Q: What does DFT-r2SCAN give for SnS (tin monosulfide) [No. 40]?
A: The electron effective mass for density of states calculations is 0.38 m_e, the minimum directional electron effective mass is 0.08 m_e, the effective electron mass mn* in the direction of largest mass is 0.90 m_e, the energy of the next band above the CBM at the same k-point, relative to the CBM is 3.31 eV, the hole density-of-states effective mass is 0.31 m_e and the smallest principal effective mass of holes is 0.07 m_e.
Experimentally, SnS (orthorhombic, Pnma) has an electron mass of 0.45 m_e (density-of-states) and a hole mass of 0.95 m_e (density-of-states).

Task: estimate the r2SCAN+rVV10 result for Ba2 Li1 Na1 Sb2 [No. 51].
Answer: electron effective mass for density of states calculations 0.76 m_e, minimum directional electron effective mass 0.29 m_e, effective electron mass mn* in the direction of largest mass 0.57 m_e, energy of the next band above the CBM at the same k-point, relative to the CBM 0.05 eV, hole density-of-states effective mass 0.32 m_e and smallest principal effective mass of holes 0.14 m_e

Task: estimate the DFT-r2SCAN result for Mg2GaTaO6 [R3].
Answer: electron effective mass for density of states calculations 1.73 m_e, minimum directional electron effective mass 0.77 m_e, effective electron mass mn* in the direction of largest mass 19.73 m_e, energy of the next band above the CBM at the same k-point, relative to the CBM 1.05 eV, hole density-of-states effective mass 3.47 m_e and smallest principal effective mass of holes 1.94 m_e

Task: estimate the r2SCAN+rVV10 result for MnTe (manganese telluride) [No. 216].
Answer: electron effective mass for density of states calculations 1.29 m_e, minimum directional electron effective mass 1.33 m_e, effective electron mass mn* in the direction of largest mass 1.33 m_e, energy of the next band above the CBM at the same k-point, relative to the CBM 0.36 eV, hole density-of-states effective mass 9.07 m_e and smallest principal effective mass of holes 3.76 m_e
Experimentally, MnTe (hexagonal, P63/mmc) has a hole mass of 0.47 m_e (5e+19 carriers per cm³, 77 to 240 K, p-type, from thermopower).

Q: What does DFT-r2SCAN give for BeGeN2 [P-4m2]?
A: The electron effective mass for density of states calculations is 0.49 m_e, the minimum directional electron effective mass is 0.32 m_e, the effective electron mass mn* in the direction of largest mass is 0.89 m_e, the energy of the next band above the CBM at the same k-point, relative to the CBM is 0.13 eV, the hole density-of-states effective mass is 1.04 m_e and the smallest principal effective mass of holes is 0.78 m_e.

Q: What does r2SCAN+rVV10 give for Br1 I3 Mn2 [No. 156]?
A: The electron effective mass for density of states calculations is 4.12 m_e, the minimum directional electron effective mass is 0.90 m_e, the energy of the next band above the CBM at the same k-point, relative to the CBM is 0.93 eV, the hole density-of-states effective mass is 2.33 m_e, the smallest principal effective mass of holes is 1.09 m_e and the VB1–VB2 splitting at the VBM is 0.00 eV.

Task: estimate the r2SCAN+rVV10 result for Ag2 Ba1 Te2 [No. 62].
Answer: electron effective mass for density of states calculations 0.67 m_e, minimum directional electron effective mass 0.21 m_e, effective electron mass mn* in the direction of largest mass 1.34 m_e, energy of the next band above the CBM at the same k-point, relative to the CBM 0.33 eV, hole density-of-states effective mass 0.73 m_e and smallest principal effective mass of holes 0.22 m_e

Task: estimate the r2SCAN+rVV10 result for Al2 Te5 [No. 12].
Answer: electron effective mass for density of states calculations 0.61 m_e, minimum directional electron effective mass 0.29 m_e, effective electron mass mn* in the direction of largest mass 2.00 m_e, energy of the next band above the CBM at the same k-point, relative to the CBM 0.55 eV, hole density-of-states effective mass 1.28 m_e and smallest principal effective mass of holes 0.27 m_e

Task: estimate the r2SCAN+rVV10 result for Ag2MgGeTe4 [I-4].
Answer: electron effective mass for density of states calculations 0.55 m_e, minimum directional electron effective mass 0.29 m_e, effective electron mass mn* in the direction of largest mass 0.31 m_e, energy of the next band above the CBM at the same k-point, relative to the CBM 1.93 eV, hole density-of-states effective mass 0.67 m_e and smallest principal effective mass of holes 0.44 m_e

Task: estimate the r2SCAN+rVV10 result for I5 In2 La1 [No. 11].
Answer: electron effective mass for density of states calculations 3.77 m_e, minimum directional electron effective mass 2.79 m_e, energy of the next band above the CBM at the same k-point, relative to the CBM 0.17 eV, hole density-of-states effective mass 1.54 m_e, smallest principal effective mass of holes 0.33 m_e and VB1–VB2 splitting at the VBM 0.18 eV

Task: estimate the r2SCAN+rVV10 result for Ba1 Hg1 Se2 [No. 62].
Answer: electron effective mass for density of states calculations 0.26 m_e, minimum directional electron effective mass 0.15 m_e, effective electron mass mn* in the direction of largest mass 0.43 m_e, energy of the next band above the CBM at the same k-point, relative to the CBM 0.63 eV, hole density-of-states effective mass 0.83 m_e and smallest principal effective mass of holes 0.22 m_e

Task: estimate the r2SCAN+rVV10 result for Cr1 I1 S1 [No. 131].
Answer: electron effective mass for density of states calculations 0.49 m_e, minimum directional electron effective mass 0.11 m_e, effective electron mass mn* in the direction of largest mass 2.00 m_e, energy of the next band above the CBM at the same k-point, relative to the CBM 0.26 eV, hole density-of-states effective mass 1.45 m_e and smallest principal effective mass of holes 0.48 m_e

Task: estimate the r2SCAN+rVV10 result for Ca3GeSe4 [R3m].
Answer: electron effective mass for density of states calculations 0.24 m_e, minimum directional electron effective mass 0.18 m_e, effective electron mass mn* in the direction of largest mass 0.31 m_e, energy of the next band above the CBM at the same k-point, relative to the CBM 0.49 eV, hole density-of-states effective mass 0.22 m_e and smallest principal effective mass of holes 0.18 m_e

Q: What does DFT-r2SCAN give for pyrostilpnite silver thioantimonite?
A: The electron effective mass for density of states calculations is 0.84 m_e, the minimum directional electron effective mass is 0.46 m_e, the effective electron mass mn* in the direction of largest mass is 1.08 m_e, the energy of the next band above the CBM at the same k-point, relative to the CBM is 0.42 eV, the hole density-of-states effective mass is 2.80 m_e and the smallest principal effective mass of holes is 0.97 m_e.

Q: What does r2SCAN+rVV10 give for Mn2ZnAs2 [C2/m]?
A: The electron effective mass for density of states calculations is 1.11 m_e, the minimum directional electron effective mass is 0.21 m_e, the effective electron mass mn* in the direction of largest mass is 2.22 m_e, the energy of the next band above the CBM at the same k-point, relative to the CBM is 0.99 eV, the hole density-of-states effective mass is 3.62 m_e and the smallest principal effective mass of holes is 0.47 m_e.

Q: What does r2SCAN+rVV10 give for Cl1 Se2 Tl5 [No. 140]?
A: The electron effective mass for density of states calculations is 0.27 m_e, the minimum directional electron effective mass is 0.23 m_e, the effective electron mass mn* in the direction of largest mass is 0.30 m_e, the energy of the next band above the CBM at the same k-point, relative to the CBM is 0.75 eV, the hole density-of-states effective mass is 0.24 m_e and the smallest principal effective mass of holes is 0.16 m_e.

Q: What does r2SCAN+rVV10 give for I2 Te2 Th1 [No. 12]?
A: The electron effective mass for density of states calculations is 1.45 m_e, the minimum directional electron effective mass is 0.16 m_e, the effective electron mass mn* in the direction of largest mass is 3.58 m_e, the energy of the next band above the CBM at the same k-point, relative to the CBM is 0.80 eV, the hole density-of-states effective mass is 4.22 m_e and the smallest principal effective mass of holes is 0.70 m_e.

Task: estimate the r2SCAN+rVV10 result for CrSe (chromium(II) selenide) [No. 131].
Answer: electron effective mass for density of states calculations 1.04 m_e, minimum directional electron effective mass 0.42 m_e, effective electron mass mn* in the direction of largest mass 0.79 m_e, energy of the next band above the CBM at the same k-point, relative to the CBM 1.50 eV, hole density-of-states effective mass 1.02 m_e and smallest principal effective mass of holes 0.63 m_e

Task: estimate the r2SCAN+rVV10 result for SnTa2O6 [P-31m].
Answer: electron effective mass for density of states calculations 3.85 m_e, minimum directional electron effective mass 0.86 m_e, effective electron mass mn* in the direction of largest mass 1.27 m_e, energy of the next band above the CBM at the same k-point, relative to the CBM 0.77 eV, hole density-of-states effective mass 0.64 m_e and smallest principal effective mass of holes 0.57 m_e

Q: What does DFT-r2SCAN give for ZnGeP2 [Pmc21]?
A: The electron effective mass for density of states calculations is 0.43 m_e, the minimum directional electron effective mass is 0.14 m_e, the effective electron mass mn* in the direction of largest mass is 0.45 m_e, the energy of the next band above the CBM at the same k-point, relative to the CBM is 0.29 eV, the hole density-of-states effective mass is 0.54 m_e and the smallest principal effective mass of holes is 0.17 m_e.
Experimentally, ZnGeP2 (chalcopyrite, I-42d) has a hole mass of 0.5 m_e.

Q: What does r2SCAN+rVV10 give for Cu1 I1 Te1 [No. 14]?
A: The electron effective mass for density of states calculations is 0.98 m_e, the minimum directional electron effective mass is 0.34 m_e, the effective electron mass mn* in the direction of largest mass is 1.44 m_e, the energy of the next band above the CBM at the same k-point, relative to the CBM is 0.60 eV, the hole density-of-states effective mass is 2.74 m_e and the smallest principal effective mass of holes is 0.72 m_e.

Task: estimate the DFT-r2SCAN result for Na1 Nb1 O2 [No. 194].
Answer: electron effective mass for density of states calculations 4.48 m_e, minimum directional electron effective mass 1.23 m_e, effective electron mass mn* in the direction of largest mass 1.81 m_e, energy of the next band above the CBM at the same k-point, relative to the CBM 0.33 eV, hole density-of-states effective mass 0.76 m_e and smallest principal effective mass of holes 0.59 m_e

Q: What does r2SCAN+rVV10 give for PdGeS3 [C2/m]?
A: The electron effective mass for density of states calculations is 1.01 m_e, the minimum directional electron effective mass is 0.35 m_e, the effective electron mass mn* in the direction of largest mass is 2.18 m_e, the energy of the next band above the CBM at the same k-point, relative to the CBM is 0.30 eV, the hole density-of-states effective mass is 1.70 m_e and the smallest principal effective mass of holes is 1.02 m_e.

Q: What does DFT-r2SCAN give for O6 Pa1 Ra2 Y1 [No. 225]?
A: The electron effective mass for density of states calculations is 36.40 m_e, the energy of the next band above the CBM at the same k-point, relative to the CBM is 0.82 eV, the hole density-of-states effective mass is 13.39 m_e, the smallest principal effective mass of holes is 1.17 m_e, the effective hole mass mh* along the direction of largest mass is 1.17 m_e and the VB1–VB2 splitting at the VBM is 0.00 eV.